First-principles data

- amorphous HfO2 surface with an OH density of 6.7 nm⁻², reaction BCl3 → BCl2* + Cl*, 1.19 nm² cell, gas at 10 Pa: transition-state theory on optB88-vdW//r²SCAN+rVV10 (remark: r2SCAN+rVV10 missed its lab check on sticking probabilities; includes a surface proton's move; one patch of a glass that a learned potential made; other bonds change too) log10 of the rate constant of the reaction from the adsorbed state in s⁻¹ (250 °C) 12.0
- cubic scandium trialuminide (Al3Sc) [Pm-3m], substitutional Ti solute on the Al site at a coherent (111) twin boundary: PBEsol on r²SCAN geometries (remark: not checked against measurements) segregation energy (on the site nearest the fault plane, negative if bound) -0.045 eV, segregation energy (on the lowest site near the fault, negative if bound) -0.088 eV
- gas-phase dissociation MoMeCl5⁻ → MoCl5⁻ + CH3: ωB97M-V//ωB97X-D3(BJ) (remark: not checked against measurements; far from the other functionals) dissociation energy at 0 K 0.42 eV
- 4H-silicon carbide [P63mc], Fe in an interstitial position (Fe_i), 4H polytype, charge -1, spin 1/2, about C1 symmetry, nucleus: C with 4 Si at 1.80 to 2.03 Å and 1 Fe at 1.98 Å, 1.98 Å from the atom with the most spin: PBEsol on HSE06 geometries isotropic ¹³C hyperfine coupling a -1.46 MHz, axial ¹³C hyperfine coupling b (A∥ = a + 2b) 6.06 MHz, net spin on the atom (in its Voronoi cell) 0.070 electrons
- reaction Ru(Me-amd)* → Ru(CH3NC(CH3)NCH2)* + H* on Ru(0001), Me-amd: N,N'-dimethylacetamidinate: optB88-vdW//rev-vdW-DF2 (remark: this method puts whole depositions too far uphill) reaction energy (each species adsorbed separately) -0.28 eV
- wurtzite gallium(III) nitride [P63mc], Co in an interstitial position (Co_i), charge +2, spin 3/2, about C3v symmetry, nucleus: Co with 3 N at 2.04 Å and 6 Ga at 2.32 to 2.58 Å, part of the defect and with the most spin: DD-PBE0 on HSE06 geometries (remark: not checked against measurements) quadrupole coupling eQVzz/h of ⁵⁹Co 104 MHz
- wurtzite Al0.75Sc0.25N with As on 4.17% of the anion sites, stress-free, one quasi-random Al36Sc12N46As2 cell: r²SCAN+rVV10 effective coordination number of Al 3.8, mean bond length of Al 1.905 Å, effective coordination number of Sc 3.9, mean bond length of Sc 2.096 Å, effective coordination number of N 3.8, mean bond length of N 1.934 Å
- zinc-blende AlAs [F-43m], Hf on Al's site, charge +1, no free-carrier scattering, 1e20 defects/cm³: PBEsol (partly with r²SCAN force constants) + T-matrix and Boltzmann transport (remark: the same calculation in r2SCAN missed its lab check on dopants that give free carriers; the defect's scattering is probably a little low) lattice thermal conductivity at 300 K (with only the defect's force-constant change) 33.9 W/(m K)
- Si substituting for Ru at the RuAl(110)/N-terminated TiN(111) coincidence interface, one solute atom per 1.64 nm², matched at 13:21 surface cells, rotated by 11.3°, TiN strained by 1.7% and -1.2%: RPBE (remark: the same calculation in r2SCAN missed its lab check; an idealized interface, with no sites tried inside the TiN) Rice-Wang change in the work of separation per solute atom (negative if embrittling) (solute on the TiN fracture surface) -0.32 eV
- single Mg-for-Si substitution 4.4 Å under the mixed Co–Si termination of CoSi(100): rev-vdW-DF2 height of Mg above the clean surface's top atoms -4.37 Å, displacement of Mg from the lattice site 0.03 Å, distance from Mg to the nearest Co 2.43 Å, distance from Mg to the nearest Si 2.70 Å, Bader charge of Mg 1.50 e, largest displacement of a host atom 0.15 Å
- the reaction SiCl2N(C(CH3)(NCH3))(CH3)* → SiClN(C(CH3)(NCH3))(CH3)* + Cl* on Ni-terminated δ-Ni2Si(100) (axes b < a < c): optB88-vdW//rev-vdW-DF2 (remark: the same calculation in rev-vdW-DF2 missed its lab check) activation barrier from the adsorbed reactant 0.39 eV
- Mn in place of one Mo atom in the top plane of the stepped Mo(321) surface: RPBE on rescaled rev-vdW-DF2 geometries (remark: the same calculation in rev-vdW-DF2 missed its lab check on pure metals; reference state: its moment differs between functionals, so its structure may too) segregation energy (from the like site 4.0 Å deep, negative if this site is favored) -0.64 eV
- O vacancy with two H inside, in amorphous InGaZnO (cation ratio In:Ga:Zn = 10:1:1): HSE06 (relaxed in HSE06) (remark: a learned potential made the glass; not checked against measurements; in r2SCAN it would probably ionise first at some sites) standard deviation over sites of the lowest single-hop barrier (charge 0, H moves among the metals) 0.30 eV
- onefold-coordinated O atom bonded to a single Hf near the interface of amorphous HfO2 on monolayer WSe2, 1.2 Å into the amorphous HfO2 from interface 1, total charge 0, reaction: O-H + H′2 → O-H′ + HH′: HISS + transition-state theory with a kT/h prefactor (remark: one path at one site in one model; more than one step, with one saddle converged; not checked against measurements) log10 of the zero-point-corrected forward rate per second (at 125 °C) 1.7, log10 of the zero-point-corrected forward rate per second (at 400 °C) 6.5, log10 of the zero-point-corrected reverse rate per second (at 125 °C) 1.7, log10 of the zero-point-corrected reverse rate per second (at 400 °C) 6.5
- cristobalite-like germanium diselenide [I-42d], S substitutional on Se (S_Se): r²SCAN+rVV10 (remark: this charge state isn't settled) distance from the S atom to its nearest neighbour, Ge (charge -2) 2.24 Å, displacement of the S atom from the lattice site (charge -2) 0.20 Å
- Mo/Si-terminated tetragonal MoSi2(110) surface with an adsorbed CHC layer, 1.25 nm² cell: rev-vdW-DF2 (remark: the surface itself rearranges) work function (5.6 per nm²) 4.36 eV, mean Bader charge per adsorbate (5.6 per nm²) -1.60 e, work function (6.4 per nm²) 4.52 eV, mean Bader charge per adsorbate (6.4 per nm²) -1.31 e, work function (8.8 per nm²) 4.01 eV, mean Bader charge per adsorbate (8.8 per nm²) -1.08 e